{"compound": "Ag2SnTe2Se", "space_group": "Cmc21", "system": "sodium replacing tin (NaSn)", "method": "the study of a defect in DD-RSH-CAM (with r2SCAN+rVV10's lattice and size correction)", "defect's acceptor level by DD-RSH-CAM, above the valence-band top [eV]": 0.51, "defect's deepest level by DD-RSH-CAM, from the nearer band edge [eV]": 0.30}
{"compound": "Ta6ReAu", "space_group": "Pm-3", "system": "face: (1 1 1)", "method": "r2SCAN+rVV10", "surface energy of the lowest termination of (111) [J/m²]": 2.60, "work function of the lowest termination of (111) [eV]": 4.01}
{"compound": "Pd2BiSb", "space_group": "P-6m2", "system": "(11-22) surface", "method": "r2SCAN+rVV10", "work function [eV]": 4.42}
{"compound": "AgAlSnSe4", "space_group": "I-4", "system": "(110) surface", "method": "HSE06, as a correction to r2SCAN+rVV10", "ionisation energy by HSE06 [eV]": 6.22, "electron affinity by HSE06 [eV]": 4.06}